First-principles data

According to HSE06-D3(BJ)//r2SCAN+rVV10, the reaction H2O(g) → OH* + H* (dissociative adsorption; OH goes to the Sn atom and H to the Ge atom) at neighbouring atoms of two dimers in one row (bare Ge and bare Sn) on unpassivated, adsorbate-free Ge(001) surface, 2×1 (A = 2.56 nm² per surface cell) (remark: r2SCAN+rVV10 missed its lab check on barriers) has an energy barrier measured from the adsorbed state of 1.06 eV, a ΔE_TS with reactants at infinite separation as reference of 0.47 eV and a reverse barrier of 1.02 eV. At the DFT-r2SCAN level, Zr (P63/mmc) (pure shear stress on the (0001) plane in the [2-1-10] direction) shows a shortest Zr–Zr bond length at peak stress among bonds present in the unstrained crystal of 3.02 Å and a largest separation of initially neighboring zirconium atoms at the highest stress reached of 3.47 Å. At the r2SCAN+rVV10 level, antipolar orthorhombic (Pbca) HfO2 with Nd on 6.25% of the cation sites and compensating vacancies on 1.56% of the O sites (clamped to the polar phase's (111) plane at -2% biaxial strain, in its own lowest orientation, one quasi-random Hf30Nd2O63 cell) (remark: not checked against measurements) shows a shortest lattice parameter of the pseudocubic cell of 4.979 Å, an intermediate-length cell edge in the pseudocubic setting of 5.044 Å and a longest pseudocubic lattice parameter of 5.210 Å. According to DFT-r2SCAN, a S_O-Ga_Si pair in α-quartz SiO2 (most stable geometry for each charge state) (remark: the supercell may bias an open shell's anisotropy; not checked against measurements) has a lowest principal value of the force dipole tensor at defect charge q = 0 (positive when it dilates the crystal) of 1.5 eV, a median of the three elastic dipole tensor eigenvalues for the defect with charge 0 (positive when the crystal tends to expand) of 4.5 eV and a maximum eigenvalue of the elastic dipole tensor P_ij for q = 0 (positive = expansive) of 9.4 eV. According to PBEsol on HSE06 geometries, a Tc_Ti center in rutile TiO2 (P42/mnm) (charge 0, spin 3/2, about D2h symmetry, nucleus: Ti with 6 O at 1.93 to 2.00 Å, 3.57 Å from the atom with the most spin, mean of 4 alike) (remark: hardly checked against measurements for such a metal) has a ⁴⁷Ti isotropic hyperfine coupling constant of -0.12 MHz and a ⁴⁷Ti anisotropic hyperfine coupling b (A∥ = a + 2b) of -0.21 MHz. According to ωB97M-V/SMD//B3LYP-D4, Si–O hydrolysis of Si(OH)3–OGe(OH)3 (cluster model of SiGe oxide) in aqueous solution with NH3 assistance (3 extra explicit H2O, [etchant] = 1 M, associative pathway) (remark: this method missed its lab check) has a relative electronic energy of the pre-reactive complex (separated reactants set to zero) of -75.6 kJ/mol, an electronic energy of the first saddle point (Si–O bond making with H transfer) relative to the separated-reactant asymptote of -28.3 kJ/mol, a ΔE_elec of the intermediate (adduct) vs. separated reactants of -59.4 kJ/mol, a ΔE_elec of the Si–O bond-breaking transition state TS2 vs. separated reactants of -31.7 kJ/mol and an electronic energy of the product complex relative to the isolated reactants of -62.9 kJ/mol. According to DFT-r2SCAN, F_i in a-In-Ga-Zn-O (In:Ga:Zn = 2:1:2) (remark: a learned potential made the glass; not checked against measurements; a lower hop is often missed; one hop doesn't show how mobile it is) has a standard deviation over sites of the lowest single-hop barrier for F migration, charge -1 of 0.38 eV. According to B3LYP-D4/C-PCM, the second intermediate in the aqueous cleavage of the Si-N bond of Si(NHSiH3)(NH2)2-NHSiH3 (a cluster model of silicon nitride) by OH⁻ with N(CH3)4⁺ (3 further explicit waters, etchant at 1 mol/L, its parts already together, associative path; at this point: adduct) has a Si–N(leaving group) distance of 1.751 Å, a length of the new Si-O bond of 1.753 Å and a ∠(new ligand–central atom–leaving group) of 95 degrees.